Nb4GaC2As (space group P-6m2) by DFT-r2SCAN -> interband ε2 (0.5 eV) 61, interband ε2 (0.75 eV) 50, interband ε2 (1 eV) 34, interband ε2 (1.25 eV) 23, interband ε2 (1.5 eV) 21, interband ε2 (2 eV) 20